Simulation summary

H-transfer step from adsorbed CH2CHCHO to the Ru(0001) surface, CH2CHCHO* → CH2CHCO* + H*
functional: harmonic transition-state theory on optB88-vdW//rev-vdW-DF2
remark: the same calculation in rev-vdW-DF2 missed its lab check on barriers
log10 k_fwd (s⁻¹) at 200 °C: 10.7
log10 k_fwd (s⁻¹) at 300 °C: 11.1
log10 k_fwd (s⁻¹) at 400 °C: 11.3
common logarithm of the rate constant of the back reaction in s⁻¹ per site, at 300 °C and unit coverages: 8.3
reactive sticking coefficient at 300 °C (log10): 0.0

the reaction CH3C(CH)N* → CH3C(C)N* + H* on Co(0001)
functional: harmonic transition-state theory on r2SCAN+rVV10//rev-vdW-DF2
remark: the same calculation in rev-vdW-DF2 missed its lab check on barriers
log10 k_fwd (s⁻¹) at 200 °C: 4.5
log10 k_fwd (s⁻¹) at 300 °C: 6.0
log10 k_fwd (s⁻¹) at 400 °C: 7.1
common logarithm of the rate constant of the back reaction in s⁻¹ per site, at 300 °C and unit coverages: 8.0

H-transfer step from adsorbed SiHOH to the Mo(111) surface, SiHOH* → SiOH* + H*
functional: harmonic transition-state theory on RPBE//rev-vdW-DF2
log10 k_fwd (s⁻¹) at 200 °C: 11.9
log10 k_fwd (s⁻¹) at 300 °C: 12.1
log10 k_fwd (s⁻¹) at 400 °C: 12.3
common logarithm of the rate constant of the back reaction in s⁻¹ per site, at 300 °C and unit coverages: 9.2

elementary step Al(C2H5)2* + NiCl2* → Al(C2H5)2Cl* + NiCl* on Al/Ni-terminated NiAl(110)
functional: harmonic transition-state theory on rev-vdW-DF2
remark: this method missed its lab check on barriers; the saddle is only one stage's, and another may be higher; DFT didn't follow the whole path
log10 of the forward rate constant in site⁻¹ s⁻¹ at 200 °C and unit coverages: 9.1
log10 of the forward rate constant in site⁻¹ s⁻¹ at 300 °C and unit coverages: 9.5
log10 of the forward rate constant in site⁻¹ s⁻¹ at 400 °C and unit coverages: 9.9
common logarithm of the rate constant of the back reaction in s⁻¹ per site, at 300 °C and unit coverages: 9.9

the reaction SiHN(CH3)2* → N(CH3)2* + SiH* on Si-terminated IrSi(011) (axes b < a < c)
functional: harmonic transition-state theory on r2SCAN+rVV10//rev-vdW-DF2
remark: the same calculation in rev-vdW-DF2 missed its lab check on barriers
log10 k_fwd (s⁻¹) at 200 °C: 5.8
log10 k_fwd (s⁻¹) at 300 °C: 7.2
log10 k_fwd (s⁻¹) at 400 °C: 8.2
common logarithm of the rate constant of the back reaction in s⁻¹ per site, at 300 °C and unit coverages: 11.3

the reaction Rh(acac)2* + H* → Rh(acac)* + Hacac* on Rh(211), Hacac: acetylacetone (enol), acac: acetylacetonate
functional: harmonic transition-state theory on r2SCAN+rVV10//rev-vdW-DF2
remark: the same calculation in rev-vdW-DF2 missed its lab check on barriers; only an estimate, as no saddle converged; the slab's lower magnetic state isn't used
log10 of the forward rate constant in site⁻¹ s⁻¹ at 200 °C and unit coverages: -6.4
log10 of the forward rate constant in site⁻¹ s⁻¹ at 300 °C and unit coverages: -3.1
log10 of the forward rate constant in site⁻¹ s⁻¹ at 400 °C and unit coverages: -0.7
common logarithm of the rate constant of the back reaction in s⁻¹ per site, at 300 °C and unit coverages: -1.7

reaction ZrCpCl2* → ZrCpCl* + Cl* on Si-terminated ZrSi2(021) (axes c < a < b)
functional: harmonic transition-state theory on RPBE//rev-vdW-DF2
log10 k_fwd (s⁻¹) at 200 °C: 4.4
log10 k_fwd (s⁻¹) at 300 °C: 5.8
log10 k_fwd (s⁻¹) at 400 °C: 6.9
common logarithm of the rate constant of the back reaction in s⁻¹ per site, at 300 °C and unit coverages: 5.7

H-transfer step from adsorbed CH3CH2CHC to the Ir(111) surface, CH3CH2CHC* → CH3CHCHC* + H*
functional: harmonic transition-state theory on RPBE//rev-vdW-DF2
log10 k_fwd (s⁻¹) at 200 °C: 3.9
log10 k_fwd (s⁻¹) at 300 °C: 5.5
log10 k_fwd (s⁻¹) at 400 °C: 6.6
common logarithm of the rate constant of the back reaction in s⁻¹ per site, at 300 °C and unit coverages: 7.1

surface decomposition of SiHCl3* to SiCl3* + H* on the Si termination of TiSi2(111) in the C54 phase
functional: harmonic transition-state theory on optB88-vdW//rev-vdW-DF2
remark: the same calculation in rev-vdW-DF2 missed its lab check on barriers; an adsorbed state has a lower form, perhaps behind a barrier; a pose with a barely broken bond is lower; an earlier saddle may be higher; only an estimate, as no saddle converged
log10 k_fwd (s⁻¹) at 200 °C: 11.7
log10 k_fwd (s⁻¹) at 300 °C: 11.7
log10 k_fwd (s⁻¹) at 400 °C: 11.8

the reaction CH3N(CH2)CH3* → N(CH3)2* + CH2* on Al-terminated γ-TiAl(110)
functional: harmonic transition-state theory on r2SCAN+rVV10//rev-vdW-DF2
remark: the same calculation in rev-vdW-DF2 missed its lab check on barriers; the slab's lower magnetic state isn't used
log10 k_fwd (s⁻¹) at 200 °C: 5.9
log10 k_fwd (s⁻¹) at 300 °C: 7.3
log10 k_fwd (s⁻¹) at 400 °C: 8.3
common logarithm of the rate constant of the back reaction in s⁻¹ per site, at 300 °C and unit coverages: -1.1

the reaction IrH(PF3)* → IrH* + PF3* on Al/Ir-terminated IrAl(110)
functional: harmonic transition-state theory on optB88-vdW//rev-vdW-DF2
remark: the same calculation in rev-vdW-DF2 missed its lab check on barriers; only an estimate, as no saddle converged
log10 k_fwd (s⁻¹) at 200 °C: 0.4
log10 k_fwd (s⁻¹) at 300 °C: 2.4
log10 k_fwd (s⁻¹) at 400 °C: 3.9
common logarithm of the rate constant of the back reaction in s⁻¹ per site, at 300 °C and unit coverages: 5.4

CH3CH2CH* → CH3CH2C* + H* on Co/Si-terminated CoSi(100)
functional: harmonic transition-state theory on rev-vdW-DF2
remark: this method missed its lab check on barriers
log10 k_fwd (s⁻¹) at 200 °C: 7.4
log10 k_fwd (s⁻¹) at 300 °C: 8.5
log10 k_fwd (s⁻¹) at 400 °C: 9.2
common logarithm of the rate constant of the back reaction in s⁻¹ per site, at 300 °C and unit coverages: 9.8

reaction Ta(N(CH3)2)4(NH)* → Ta(N(CH3)2)3(NH)* + N(CH3)2* on N-terminated ε-TaN(10-11)
functional: harmonic transition-state theory on optB88-vdW//rev-vdW-DF2
remark: the same calculation in rev-vdW-DF2 missed its lab check on barriers; no saddle, as the path falls straight to the products
log10 k_fwd (s⁻¹) at 200 °C: 10.6
log10 k_fwd (s⁻¹) at 300 °C: 11.0
log10 k_fwd (s⁻¹) at 400 °C: 11.3
common logarithm of the rate constant of the back reaction in s⁻¹ per site, at 300 °C and unit coverages: -8.4

the reaction W(C6H6)* → W(cyclo[CCHCHCHCHCH])* + H* on Si-terminated tetragonal WSi2(112)
functional: harmonic transition-state theory on rev-vdW-DF2
remark: this method missed its lab check on barriers
log10 k_fwd (s⁻¹) at 200 °C: -4.2
log10 k_fwd (s⁻¹) at 300 °C: -1.1
log10 k_fwd (s⁻¹) at 400 °C: 1.0
common logarithm of the rate constant of the back reaction in s⁻¹ per site, at 300 °C and unit coverages: -3.9

the reaction CH2CHCHC* → CHCHCHC* + H* on Al-terminated θ-CuAl2(001)
functional: harmonic transition-state theory on rev-vdW-DF2
remark: this method missed its lab check on barriers
log10 k_fwd (s⁻¹) at 200 °C: 0.1
log10 k_fwd (s⁻¹) at 300 °C: 2.4
log10 k_fwd (s⁻¹) at 400 °C: 4.0
common logarithm of the rate constant of the back reaction in s⁻¹ per site, at 300 °C and unit coverages: 7.0

decomposition CH3C(N)NC(CH2)CH2* → CH2C(CH2)NC(CH2)N* + H* over Ni-terminated δ-Ni2Si(100), indexed with b < a < c
functional: harmonic transition-state theory on rev-vdW-DF2
remark: this method missed its lab check on barriers
log10 k_fwd (s⁻¹) at 200 °C: 2.2
log10 k_fwd (s⁻¹) at 300 °C: 3.9
log10 k_fwd (s⁻¹) at 400 °C: 5.1
common logarithm of the rate constant of the back reaction in s⁻¹ per site, at 300 °C and unit coverages: 10.5

the reaction Ti(NH)Cl2* → Ti(HCl)NCl* on N/Ti-terminated TiN(100)
functional: harmonic transition-state theory on rev-vdW-DF2
remark: this method missed its lab check on barriers
log10 k_fwd (s⁻¹) at 200 °C: -17.7
log10 k_fwd (s⁻¹) at 300 °C: -12.2
log10 k_fwd (s⁻¹) at 400 °C: -8.4
common logarithm of the rate constant of the back reaction in s⁻¹ at 300 °C: 11.5

elementary step HCO* + * → CO* + H* on tetragonal MoSi2(112) with Si termination
functional: harmonic transition-state theory on RPBE//rev-vdW-DF2
log10 k_fwd (s⁻¹) at 200 °C: 6.7
log10 k_fwd (s⁻¹) at 300 °C: 8.1
log10 k_fwd (s⁻¹) at 400 °C: 9.1
common logarithm of the rate constant of the back reaction in s⁻¹ per site, at 300 °C and unit coverages: 6.1

reaction Mo(N(CH3)2)(NH)* → Mo(N(CH3)2)N* + H* on Mo/N-terminated β-Mo2N(001)
functional: harmonic transition-state theory on RPBE//rev-vdW-DF2
log10 k_fwd (s⁻¹) at 200 °C: 1.6
log10 k_fwd (s⁻¹) at 300 °C: 3.6
log10 k_fwd (s⁻¹) at 400 °C: 5.0
common logarithm of the rate constant of the back reaction in s⁻¹ per site, at 300 °C and unit coverages: 3.8

the reaction SiCl2N(C(CH3)(NCH3))(CH3)* → Me-amd* + SiCl2* on Si-terminated CoSi2(111), Me-amd: N,N'-dimethylacetamidinate
functional: harmonic transition-state theory on r2SCAN+rVV10//rev-vdW-DF2
remark: the same calculation in rev-vdW-DF2 missed its lab check on barriers
log10 k_fwd (s⁻¹) at 200 °C: 5.0
log10 k_fwd (s⁻¹) at 300 °C: 6.3
log10 k_fwd (s⁻¹) at 400 °C: 7.2
common logarithm of the rate constant of the back reaction in s⁻¹ per site, at 300 °C and unit coverages: 7.5